First-principles data

According to HSE06-D3(BJ)//r2SCAN+rVV10, the etch step (*Ge)GeH3 + H2O(g) → *GeH + GeH3(OH)(g) (H2O breaking the last Ge-Ge back bond) on Ge(111), with one H on each top Ge atom (1.25 nm² cell) (remark: its k-points omit Γ, so the gap may be too wide) has an E$_{LUMO}$ of the reacted slab (E$_{vac}$ = 0, any gas product removed) of -3.05 eV.
According to r2SCAN+rVV10, the reaction Si-H* + BCl3 → Si-Cl* + BHCl2 (ligand's swap with surface hydrogen) on Si(100)-(2×1) with a monolayer of hydrogen (one H on every dimerized Si) (1.18 nm² cell) (remark: its k-points omit Γ, so the gap may be too wide) has an E$_{LUMO}$ − E$_{vac}$ of the slab after reaction, with any gaseous byproduct removed of -3.78 eV.
According to HSE06-D3(BJ)//r2SCAN+rVV10, the reaction O-H* + O-Ta(NMe2)4* → (O)2Ta(NMe2)3* + HNMe2 (later ligand exchange; following O-H* + Ta(NMe2)5 → O-Ta(NMe2)4* + HNMe2; the grafted Ta is bonded to one O of the surface) on hydroxylated α-Al$_2$O$_3$(0001) (15.3 bridging OH nm⁻²) (1.37 nm² cell) has an E$_{LUMO}$ − E$_{vac}$ of the slab after reaction, with any gaseous byproduct removed of -0.88 eV.